| compound | symmetry | system | theory | result |
|---|---|---|---|---|
| TiPt8 | I4/mmm | (211) surface | r2SCAN | specific surface energy 2.15 J m-2 |
| SrSb2 | P2_1/m, monoclinic | - | r2SCAN+rVV10 | bulk modulus B0 37 GPa |
| Sr3Pd2 | I4/mmm, tetragonal | - | r2SCAN+rVV10 | current spin polarisation (positive for majority spin) 0.00 %; RMS Fermi velocity vF,rms 5.06 10⁵ m/s; smallest principal plasma frequency 3.12 eV; ρ × λ 28.2 10⁻¹⁶ Ω m²; ρλ along the best axis 27.8 10⁻¹⁶ Ω m²; resistivity × electron MFP, worst axis 29.0 10⁻¹⁶ Ω m² |
| Mg3ZnGa3 | C2/m, monoclinic | - | PBEsol | magnetic moment 0.00 Bohr magnetons per atom |